1. thermal ALD of HfSi on Si-terminated HfSi(210) (axes b < c < a) from Hf(N(CH3)2)3Cp, then SiH3CH3, doses: 10 Pa for 2 s then 100 Pa for 10 s, with 5 s purges: a mean-field microkinetic model on RPBE//rev-vdW-DF2 (worse than guessing on published processes) (remark: this model missed its lab check; the model has no sink for the precursor's carbon, so any that stays limits growth; no growth of HfSi; that may be false, as this functional puts deposition too far uphill) net number of Hf atoms deposited per unit area per cycle at 100 °C 0.00 atoms/nm², net number of Si atoms deposited per unit area per cycle at 100 °C 0.00 atoms/nm², net number of Hf atoms deposited per unit area per cycle at 200 °C 0.00 atoms/nm², net number of Si atoms deposited per unit area per cycle at 200 °C 0.00 atoms/nm², net number of Hf atoms deposited per unit area per cycle at 300 °C 0.00 atoms/nm², net number of Si atoms deposited per unit area per cycle at 300 °C 0.00 atoms/nm²